Computed values

[DFT (r2SCAN)] La₃Ni₄Ga₂ [C2/m]: F_vib(50 K) = 22 meV/atom, F_vib(100 K) = 15 meV/atom, F_vib(200 K) = -11 meV/atom, F_vib(298 K) = -48 meV/atom, F_vib(600 K) = -207 meV/atom, F_vib(1000 K) = -478 meV/atom
[DFT (r2SCAN)] Gd₂HfO₅ [Cmcm], at 600 K: lattice thermal conductivity (κ_l) along [100] = 4.7 W m-1 K-1, b-direction phonon thermal conductivity k_ph = 3.3 W m-1 K-1, lattice part of the thermal conductivity along c = 5.4 W m-1 K-1
[r2SCAN+U+rVV10] FeCl₃ [P312] (remark: without LO-TO splitting): ω_max(Γ) = 346 cm-1
[DFT (r2SCAN)] Er₂O₂S [P3̄m1]: average phonon frequency of the Er atoms = 139 cm-1, average phonon frequency of the O atoms = 434 cm-1, average phonon frequency of the S atoms = 251 cm-1
[DFT (r2SCAN)] HfZr₂N₃ [P3̄m1]: ħω_p = 8.2 eV, rms Fermi velocity = 0.98 ×10⁶ m/s, ħω_ln = 27 meV, λ-weighted rms phonon frequency √⟨ω²⟩ = 37 meV, Eliashberg function moment 2∫ω α²F(ω) dω = 1200 meV², phonon energy at which the cumulative electron-phonon coupling λ(ω) reaches half its total = 23 meV
[DFT (r2SCAN)] Na₃POS₃ [Cmc2₁]: α_e = 2.98, electron polaron binding energy E_p = 100 meV, effective mass of the electron polaron = 1.2 mₑ, average longitudinal optical (LO) phonon energy = 32 meV
[DFT (r2SCAN)] MoN₂ [P6̄m2]: NLO coefficient d_powder = 26.1 pm/V, d_max for E(2ω) ∥ E(ω) = 37.9 pm/V, nonlinear optical Miller delta δ_M = 0.010 pm/V
[DFT (r2SCAN)] YbHg₃ [P6₃/mmc]: percent change in lattice parameter a per 1% change in volume = 0.37, per cent change in c-axis length for a unit-cell volume change of 1 per cent = 0.27
[DFT (r2SCAN)] CaAlAsO [P63mc]: rms vibrational amplitude of oxygen in the c direction at 298 K = 0.081 Å, 298 K rms displacement ⟨u_⊥c²⟩^(1/2) of oxygen atoms = 0.096 Å
[r2SCAN and r2SCAN+rVV10] Y4OsBr4 [C2/c]: highest polar longitudinal optical phonon frequency = 212 cm-1
[DFT (r2SCAN)] CuBe₂GaSe₄ [I4̄2m]: directionally averaged linear thermal expansion coefficient α_L at 1000 K = 10.3 ×10⁻⁶ K⁻¹, directionally averaged linear thermal expansion coefficient α_L at 1300 K = 10.3 ×10⁻⁶ K⁻¹
[DFT (r2SCAN)] Sn6SiO8 [F-43m]: NLO coefficient d_powder = 8.09 pm/V, d_max for E(2ω) ∥ E(ω) = 11.1 pm/V, refractive index (RI) = 2.24, nonlinear optical Miller delta δ_M = 0.125 pm/V
[HSE06 + spin-orbit coupling] ZnCrO₄ [Cmcm], holes: max. power factor/τ (Seebeck magnitude ≥ 100 μV/K, T = 300 K) = 4.9 ×10¹⁰ W/(m K² s)
[DFT (r2SCAN)] BeZnSi₂P₄ [I4̄], at 300 K: ω at 50% κ_ph accumulation = 64 cm-1, ω at 90% κ_ph accumulation = 167 cm-1
[r2SCAN+rVV10] Pt3TeS8 [R-3m] (remark: has imaginary modes): most negative phonon frequency = -16 cm-1, maximum phonon frequency = 343 cm-1
[DFT (r2SCAN)] BiCuSF2 [Cmcm]: α_e = 2.46, electron polaron binding energy E_p = 72 meV, effective mass of the electron polaron = 0.74 mₑ, hole Fröhlich coupling constant = 3.45, polaron binding energy for holes = 98 meV, hole polaron effective mass = 2.2 mₑ